| Formula | Symmetry | System | Method | Remark | Result |
|---|---|---|---|---|---|
| monoclinic HfO2 | P21/c | S on O's site next to S on O's site, in its lowest form at each charge | DFT-HSE06 | not checked against measurements | lowest principal value of the elastic dipole (positive if it expands the crystal) (charge 0) -2.7 eV; middle principal value of the elastic dipole (positive if it expands the crystal) (charge 0) 20.5 eV; highest principal value of the elastic dipole (positive if it expands the crystal) (charge 0) 32.6 eV |
| amorphous In-Zn oxide (In:Zn = 1:2) | - | Zn atom (bonded to 5 O; 3.68 Å from the defect) at an O vacancy with one H 2.9 Å away (charge -1; as H on metal; the missing O was bonded to 1 In and 3 Zn; the metals nearest to the vacant site are Zn at 1.5 Å, Zn at 1.6 Å, Zn at 1.9 Å, In at 2.7 Å and In at 2.9 Å) | LAK on r2SCAN geometries | such values missed their lab check; a learned potential made the glass; metals trap two of the electrons, and in HSE06 such forms are almost never as stable as charge +1 | quadrupole coupling C_Q of ⁶⁷Zn 17.5 MHz |
| amorphous mixed oxide of indium, gallium and zinc in the atomic proportions 1:4:1 | - | Ga atom (bonded to 4 O at 1.81 to 1.90 Å) (the 3rd highest in coupling of 3 such), quenched sample no. 6, free of defects | DFT-r2SCAN | such values missed their lab check; a learned potential made the glass; the sign means little, as η is near 1 | quadrupole coupling C_Q of ⁷¹Ga -16.7 MHz; field-gradient asymmetry η 0.94 |
| H diffusion along the (10-12)[1-210] symmetric tilt grain boundary in hcp Ru | - | - | RPBE | the same calculation in r2SCAN missed its lab check | activation energy including any defect formation (along [1-210]) 0.27 eV; activation energy including any defect formation (along [10-1-1]) 0.71 eV; activation energy in the easiest direction minus the bulk's -0.22 eV; activation energy in the easiest direction minus the bulk's, plus the segregation energy -0.30 eV |
| alpha-quartz SiO2 | P3221 | Sn on Si's site next to interstitial Li, charge 0, spin 1/2, about C1 symmetry, nucleus: O with 1 Si at 1.60 Å, 1 Li at 1.86 Å and 1 Sn at 2.07 Å, 2.07 Å from the atom with the most spin | DD-PBE0 on HSE06 geometries | - | isotropic ¹⁷O hyperfine coupling a -8.45 MHz; axial ¹⁷O hyperfine coupling b (A∥ = a + 2b) -1.15 MHz; quadrupole coupling eQVzz/h of ¹⁷O -4.77 MHz; net spin on the atom (in its Voronoi cell) 0.004 electrons |
| amorphous-phase CaMgSi2O6 | - | reaction Si-O + NH3 → Si-NH2 + H-O of one molecule with one Si-O bond, at one 1.6 Å bond picked as typical, with the attacked Si bonded to 4 O, and the leaving O to 1 Si, 1 Mg and 1 Ca at angles of 118° and 144° to the bond | r2SCAN+rVV10 | this method missed its lab check on reaction energies; a learned potential made the glass; other bonds change too; the search is unsure in glasses with a metal | free energy of reaction (each gas at 1 bar, 25 °C) 1.46 eV; free energy of reaction (each gas at 1 bar, 400 °C) 2.11 eV; free energy of reaction (each gas at 1 bar, 900 °C) 2.94 eV |
| second transition state in the aqueous cleavage of the Si-Si bond of SiH-Si under the dimer of a nine-atom cage cut from Si(100) and capped with H (a cluster model of silicon) by HF2⁻ | - | 3 further explicit waters, etchant at 1 mol/L, associative path; at this point: Si-Si breaks and H transfer | B3LYP-D4/C-PCM | - | Si-Si distance (bond to the leaving group) 3.125 Å; magnitude of the imaginary frequency 68 cm-1 |
| surface reaction BH3* → BH2* + H* over Rh(211) in the presence of 1.7 adsorbed acac groups per nm² | - | 1.78 nm² cell, acac: acetylacetonate | rev-vdW-DF2 | - | B-H distance in the transition state (breaking bond) 1.75 Å; magnitude of the transition state's imaginary frequency (rigid slab) 333 cm-1; net Bader charge on the adsorbate in the transition state -0.10 e; zero-point correction to the forward barrier -0.10 eV |
| GeH4 over W(110) half covered by a (2×1) O adlayer in threefold hollows | - | coverage 0.88 per nm², reacted: split into GeH3 (on W) and H (on W), 1 Ge-H bond opened | rev-vdW-DF2 | not checked against measurements; other products may be lower | reactive adsorption energy from the gas (negative if exothermic) -1.48 eV |
| aqueous conversion of [Ba(C6H5O7)(H2O)5]⁻ (distorted dodecahedral, singlet, ligand bound by 1 alcohol OH and 2 carboxyl O, protonated at coordinated alcohol O) to [Ba(C6H5O7)(H2O)4]⁻ (capped trigonal prismatic, singlet, ligand bound by 1 alcohol OH and 2 carboxyl O, protonated at coordinated alcohol O) | - | balanced by liquid water; ligand, in any protonation state: citrate | PBE0-D3(BJ)/SMD//B3LYP-D4 with no outer waters | not checked against measurements | standard Gibbs energy change at 25 °C 3.3 kJ/mol |
| amorphous mixed oxide of indium, gallium and zinc in the atomic proportions 3:1:1 | - | Zn atom (bonded to 4 O; 2.92 Å from the defect) at an O vacancy holding two H (charge 0; as two H on metals; the missing O was bonded to 3 In and 1 Zn; nearest metals In at 2.1 Å, In at 2.1 Å, Zn at 2.3 Å, In at 2.5 Å and Zn at 2.9 Å) | LAK on r2SCAN geometries | such values missed their lab check; a learned potential made the glass; the sign means little, as η is near 1 | quadrupole coupling C_Q of ⁶⁷Zn 20.1 MHz |
| Si(100)-(2×1), with one H on each dimer atom | - | band of the skeletal bend at C bonded to three C and Ru (mixed with the skeletal bend at Ru bonded to five C and two Si; the lower in wavenumber of 2 such; one mode per cell) at the reacting site after the step Si-H* + Ru(EtCp)(dmpd) → Si-Ru(EtCp)* + Hdmpd (dmpd = 2,4-dimethylpentadienyl), 1.2 nm² cell | r2SCAN+rVV10 | not checked against measurements; the product may have lower forms | infrared intensity (per cell, field normal to the surface) 0.0 km/mol |